Q: What does one-shot HSE06 on r2SCAN+rVV10 orbitals and geometries give for a substrate-free cubic CeO$_2$ film (Fm-3m fluorite phase, (111) orientation, 6 cation layers) (1×2, bare, 1 Hf for Ce per cell (102 Å²), dopants in the middle layers of the film) (remark: not checked against measurements)?
A: The solution energy (taking up monoclinic HfO2 and giving off fluorite CeO2) is 0.808 eV per Hf.

Q: What does one-shot HSE06 on r2SCAN+rVV10 orbitals and geometries give for a substrate-free ZrO$_2$ film 6 cation layers thick, cut parallel to the ($\bar{1}$11) plane of the monoclinic P21/c crystal (bare film, 1 Zr replaced by Hf per 44 Å², dopants in the first cation layer) (remark: not checked against measurements)?
A: The solution energy (taking up monoclinic HfO2 and giving off monoclinic ZrO2) is 0.058 eV per Hf.